DFT results

## bare, unpassivated amorphous Al2O3, surface O atom (bonded to 2 Al, and to Hf of the adsorbate; 0.2 Å above the adsorbate-free surface's top heavy atom; one of 2 alike) beside reacted HfCl4 (split into Cl3Hf (on Al and O) and Cl (on Al)), adsorbed at a surface density of 0.90 × 10¹⁴ per cm²
r2SCAN on r2SCAN+rVV10 geometries results
remark: one small patch, and a learned potential made the glass; other products may be lower
atoms-in-molecules (AIM) charge on O in the ground state: -1.53 e
Bader charge of O with the core hole (hole charge included): -0.89 e
highest minus lowest initial-state O 1s core-level shift (CLS) among like atoms: 0.12 eV

## α-cristobalite SiO2 (101) with silanol number αOH = 4.9 nm⁻² (single silanols), surface O atom (bonded to H and Si, and to Ga of the adsorbate; donating an H bond to O; 0.1 Å below the adsorbate-free surface's top heavy atom) beside the adsorbed product of the step O-H* + GaMe3 → O-GaMe2* + CH4, adsorbed at a surface density of 0.61 × 10¹⁴ per cm²
r2SCAN on r2SCAN+rVV10 geometries results
remark: the product may have lower forms
atoms-in-molecules (AIM) charge on O in the ground state: -1.48 e
Bader charge of O with the core hole (hole charge included): -1.03 e

## monoclinic HfO2 (space group P21/c), C on O's site next to Mg on Hf's site, charge +2, on the O site with 3 Hf at 2.04 to 2.14 Å, atom: O with 1 C at 1.31 Å, 1 Mg at 2.23 Å and 2 Hf at 2.42 to 2.63 Å, 1.3 Å from the defect
r²SCAN results
QTAIM atomic charge of O in the ground state: -1.31 e
Δq_Bader(O) relative to the pristine bulk: -0.02 e